Computed values

compound & symmetry & case & theory & remark & result \\
\hline
Pt3Cu4Be16Ge & R3m & interstitial H atom & r2SCAN & - & binding energy of a single interstitial H atom -1.07 eV; volume change on inserting one H atom 3.9 Å^3; ΔM_tot of the cell on adding one H atom 0.00 μ_B \\
ScNi2P2 & Pnma & interstitial H & r2SCAN & - & binding energy of a single interstitial H atom -0.62 eV; volume change on inserting one H atom 1.4 Å^3; ΔM_tot of the cell on adding one H atom 0.00 μ_B \\
Sc2Hf3MoN6 & C2/m & interstitial H atom & r2SCAN & - & binding energy of a single interstitial H atom -1.79 eV; volume change on inserting one H atom 3.3 Å^3; ΔM_tot of the cell on adding one H atom 0.00 μ_B \\
4H-GaSb & - & interstitial H atom & r2SCAN & - & binding energy of a single interstitial H atom -1.58 eV; volume change on inserting one H atom 19.2 Å^3; ΔM_tot of the cell on adding one H atom 0.00 μ_B \\
fluorite-type AuIn2 & - & interstitial H atom & MS2 & in a cell of 12 atoms & binding energy of a single interstitial H atom -0.99 eV; volume change on inserting one H atom 6.7 Å^3 \\
SrRh6SbAs3 & P-6m2 & interstitial H atom & LDA & - & binding energy of a single interstitial H atom -0.29 eV; volume change on inserting one H atom 2.7 Å^3; ΔM_tot of the cell on adding one H atom 0.00 μ_B \\
ZrMnNi4 & F-43m & interstitial H atom & r2SCAN & - & binding energy of a single interstitial H atom -0.20 eV; volume change on inserting one H atom 2.6 Å^3; ΔM_tot of the cell on adding one H atom -0.47 μ_B; total moment difference M_tot(host) − M_tot(host + one H atom) 0.47 μ_B \\
Sc3ZrN4 & Pm-3m & interstitial H atom & r2SCAN & - & binding energy of a single interstitial H atom -1.55 eV; volume change on inserting one H atom 3.3 Å^3; ΔM_tot of the cell on adding one H atom 0.00 μ_B \\
Pt3Ge2 & Pnma & interstitial H atom & LDA & - & binding energy of a single interstitial H atom -0.42 eV; volume change on inserting one H atom 3.2 Å^3; ΔM_tot of the cell on adding one H atom 0.00 μ_B \\
Th2Ni17-type Y2Co17 & - & interstitial H atom & r2SCAN & - & binding energy of a single interstitial H atom 0.23 eV; volume change on inserting one H atom 1.5 Å^3 \\
Zr3Ni3InSb2 & Imm2 & interstitial H atom & r2SCAN & - & binding energy of a single interstitial H atom -0.37 eV; volume change on inserting one H atom 1.8 Å^3; ΔM_tot of the cell on adding one H atom 0.00 μ_B \\
Ir2SnSb & Pmmn & interstitial H atom & r2SCAN & - & binding energy of a single interstitial H atom -0.49 eV; volume change on inserting one H atom -4.2 Å^3; ΔM_tot of the cell on adding one H atom 0.00 μ_B \\
Be2GeSiAs4 & I-4 & interstitial H atom & r²SCAN+rVV10 & - & binding energy of a single interstitial H atom -1.88 eV; volume change on inserting one H atom 8.1 Å^3 \\
W3TcSi8 & Cmcm & interstitial H atom & r2SCAN & - & binding energy of a single interstitial H atom -1.93 eV; volume change on inserting one H atom 3.7 Å^3; ΔM_tot of the cell on adding one H atom 0.00 μ_B \\
Ni6Si2B & P-62m & interstitial H atom & r2SCAN & - & binding energy of a single interstitial H atom -0.53 eV; volume change on inserting one H atom 3.2 Å^3; ΔM_tot of the cell on adding one H atom 0.00 μ_B \\
MnSnTe2 & R-3m & interstitial H & r²SCAN+rVV10 & - & binding energy of a single interstitial H atom -1.06 eV; volume change on inserting one H atom 6.7 Å^3; ΔM_tot of the cell on adding one H atom 0.01 μ_B \\
rock-salt MgSe & Fm-3m & interstitial H atom & r2SCAN & - & binding energy of a single interstitial H atom -2.53 eV; volume change on inserting one H atom 7.4 Å^3; ΔM_tot of the cell on adding one H atom 1 μ_B \\
Mo3Ge2Si4 & I4/mmm & interstitial H atom & r2SCAN & in a cell of 36 atoms & binding energy of a single interstitial H atom -1.18 eV; volume change on inserting one H atom 3.5 Å^3 \\
W2B & I4/mcm & interstitial H atom & r2SCAN & - & binding energy of a single interstitial H atom -0.82 eV; volume change on inserting one H atom 2.3 Å^3; ΔM_tot of the cell on adding one H atom 0.00 μ_B \\
TaIrGe & Pnma & interstitial H atom & r2SCAN & in a cell of 24 atoms & binding energy of a single interstitial H atom -0.70 eV; volume change on inserting one H atom 2.1 Å^3 \\
Ti2Co3Ni3 & P-6m2 & interstitial H atom & r2SCAN & - & binding energy of a single interstitial H atom 0.17 eV; volume change on inserting one H atom 2.1 Å^3; ΔM_tot of the cell on adding one H atom -0.71 μ_B; total moment difference M_tot(host) − M_tot(host + one H atom) 0.71 μ_B \\
TiWC2 & I41/amd & interstitial H atom & r2SCAN & in a cell of 16 atoms & binding energy of a single interstitial H atom -1.69 eV; volume change on inserting one H atom 4.2 Å^3 \\
Y2Zr11C12 & P-3 & interstitial H atom & r2SCAN & - & binding energy of a single interstitial H atom 1.54 eV; volume change on inserting one H atom -0.3 Å^3; ΔM_tot of the cell on adding one H atom -1 μ_B \\
Li3Ca3Nd3Mg17Zn3 & R3m & interstitial H & r2SCAN & in a cell of 29 atoms & binding energy of a single interstitial H atom 1.04 eV; volume change on inserting one H atom -0.2 Å^3 \\